DFT results

cubic ytterbium dialuminide [Fd$\bar{3}$m, cubic] / LDA / density of electronic states g(E) within roughly 0.4 eV on either side of the Fermi level: 0.483 states/eV per atom
trigonal Au1 Cu1 Sn2 [P3m1, trigonal], cadmium dopant on a tin site (site 1 of 8), 1 of 24 replaced / HISS / density of electronic states g(E) within roughly 0.4 eV on either side of the Fermi level: 0.282 states/eV per atom
tetragonal S4 Se1 Sn4 [I4/m, tetragonal] / revTPSS / density of electronic states g(E) within roughly 0.4 eV on either side of the Fermi level: 0.398 states/eV per atom
hexagonal ordered Mg$_{0.625}$Zn$_{0.375}$ [P6$_{3}$/mcm, hexagonal], neutral hydrogen interstitial, 32-atom host supercell / r2SCAN / density of electronic states g(E) within roughly 0.4 eV on either side of the Fermi level: 0.308 states/eV per atom
tetragonal Nb2 Pt1 Rh5 [P4/mmm, tetragonal], long dopant–dopant distance / MS-B86bl (remark: doubtful: the average over energy may be far from the value at the Fermi level itself, and can even change the other way) / density of electronic states g(E) within roughly 0.4 eV on either side of the Fermi level: 0.549 states/eV per atom
V3Al [Fm-3m], neutral V vacancy (next to 8 V), 32-atom cell / LDA (remark: doubtful: the average over energy may be far from the value at the Fermi level itself, and can even change the other way) / density of electronic states g(E) within roughly 0.4 eV on either side of the Fermi level: 1.049 states/eV per atom
Y5InGa2 [I4/mcm] / PBEsol (remark: doubtful: it relaxed to a cell whose proportions differ from the given one's by over 8%) / density of electronic states g(E) within roughly 0.4 eV on either side of the Fermi level: 1.044 states/eV per atom
rhombohedral Ag3 Au1 In1 [R3m, rhombohedral], zinc dopant on an indium site, 1 of 7 replaced / r2SCAN+rVV10 / density of electronic states g(E) within roughly 0.4 eV on either side of the Fermi level: 0.298 states/eV per atom
T′-lanthanum cuprate [I4/mmm, tetragonal], bromine dopant on an oxygen site (4-fold site), doped with 25% bromine / PBEsol / density of electronic states g(E) within roughly 0.4 eV on either side of the Fermi level: 0.021 states/eV per atom
tetragonal Au1 Sb2 Sn1 [I$\bar{4}$2d, tetragonal] / PBEsol / density of electronic states g(E) within roughly 0.4 eV on either side of the Fermi level: 0.439 states/eV per atom
CsCl-type IrAl, scandium dopant on an iridium site, 1 of 16 replaced / PBEsol / density of electronic states g(E) within roughly 0.4 eV on either side of the Fermi level: 0.427 states/eV per atom
Heusler TiCo$_{2}$Al, silicon dopant on an aluminum site, 1 of 8 replaced / r2SCAN / density of electronic states g(E) within roughly 0.4 eV on either side of the Fermi level: 0.331 states/eV per atom / DOS spin polarization near E$_{F}$: 88.41 % / net spin magnetic moment per cell: 9 μB / maximum site-projected spin moment: 0.878 μB
NdFe4Al8 [I4/mmm], neutral Fe-on-Al antisite (14-fold site), 26-atom cell / rMS-RPBEl / density of electronic states g(E) within roughly 0.4 eV on either side of the Fermi level: 0.588 states/eV per atom / DOS spin polarization near E$_{F}$: -20.45 % / net spin magnetic moment per cell: 21.95 μB / maximum site-projected spin moment: 2.717 μB
rhombohedral Au6 Ba2 Pd1 Si1 [R$\bar{3}$m, rhombohedral], neutral vacant barium site, 30-atom host supercell / PBEsol / density of electronic states g(E) within roughly 0.4 eV on either side of the Fermi level: 0.345 states/eV per atom
TaNbW2 [Pmmm] / r2SCAN / density of electronic states g(E) within roughly 0.4 eV on either side of the Fermi level: 0.732 states/eV per atom
tetragonal Pd1 Rh2 Ti1 [P4/mmm, tetragonal] / PBEsol / density of electronic states g(E) within roughly 0.4 eV on either side of the Fermi level: 0.811 states/eV per atom
TiCu3 [P63/mmc] / PBEsol / density of electronic states g(E) within roughly 0.4 eV on either side of the Fermi level: 0.928 states/eV per atom
Ti3InO [Cmcm] / HSE06 / density of electronic states g(E) within roughly 0.4 eV on either side of the Fermi level: 0.405 states/eV per atom
tetragonal Ge3 Mg4 Sr1 [P4/mmm, tetragonal], neutral vacant magnesium site, 32-atom host supercell / HSE06 / density of electronic states g(E) within roughly 0.4 eV on either side of the Fermi level: 0.181 states/eV per atom
Mg5CdGa2 [Amm2] / r2SCAN / density of electronic states g(E) within roughly 0.4 eV on either side of the Fermi level: 0.292 states/eV per atom
tetragonal Co2 Ge1 P1 Sr1 [I4mm, tetragonal] / HSE06 / density of electronic states g(E) within roughly 0.4 eV on either side of the Fermi level: 0.287 states/eV per atom
tetragonal In1 Pd14 Sb1 [P4/mmm, tetragonal] / HSE06 / density of electronic states g(E) within roughly 0.4 eV on either side of the Fermi level: 0.706 states/eV per atom
filled β-Mn-type Mo$_{3}$Pd$_{2}$N, sulfur dopant on a nitrogen site, 1 of 4 replaced / vdW-DF3-opt1 / density of electronic states g(E) within roughly 0.4 eV on either side of the Fermi level: 0.584 states/eV per atom
TaRuB [Pmma] / r2SCAN+SOC / density of electronic states g(E) within roughly 0.4 eV on either side of the Fermi level: 0.487 states/eV per atom
orthorhombic Ge6 Mo2 Ti1 [C222, orthorhombic], arsenic dopant on a germanium site (next to 5 Ge, 2 Mo and 3 Ti), 1 of 24 replaced / PBEsol / density of electronic states g(E) within roughly 0.4 eV on either side of the Fermi level: 0.412 states/eV per atom
hexagonal Ba5 Bi3 [P6$_{3}$/mcm, hexagonal], potassium dopant on a barium site (14-fold site), 1 of 20 replaced / PBEsol / density of electronic states g(E) within roughly 0.4 eV on either side of the Fermi level: 0.473 states/eV per atom
hexagonal Co4 Ni3 [P6$_{3}$/m, hexagonal] / HSEsol / density of electronic states g(E) within roughly 0.4 eV on either side of the Fermi level: 0.270 states/eV per atom / DOS spin polarization near E$_{F}$: -22.70 % / maximum site-projected spin moment: 2.155 μB
monoclinic I6 Nb1 Ti1 [C2/m, monoclinic] / rev-vdW-DF2 / density of electronic states g(E) within roughly 0.4 eV on either side of the Fermi level: 1.048 states/eV per atom / DOS spin polarization near E$_{F}$: 8.29 % / maximum site-projected spin moment: 0.132 μB
tetragonal Au1 Ru2 Sc3 [P4/mmm, tetragonal], neutral carbon interstitial, 24-atom host supercell / optB88-vdW / density of electronic states g(E) within roughly 0.4 eV on either side of the Fermi level: 0.499 states/eV per atom
tetragonal Al1 Mn2 [I4/mmm, tetragonal], cobalt dopant on a manganese site, 1 of 18 replaced / HSE06 (remark: doubtful: the k-mesh, or the interpolation on it, may be too coarse) / density of electronic states g(E) within roughly 0.4 eV on either side of the Fermi level: 0.556 states/eV per atom
MgRhPdZn [F-43m], In substituting for Mg, 1 in 8 / rev-vdW-DF2 (remark: doubtful) / density of electronic states g(E) within roughly 0.4 eV on either side of the Fermi level: 0.256 states/eV per atom
Ti3Ir2Si3 [Cmcm], Ru substituting for Ir, 1 in 12 / PBEsol / density of electronic states g(E) within roughly 0.4 eV on either side of the Fermi level: 0.664 states/eV per atom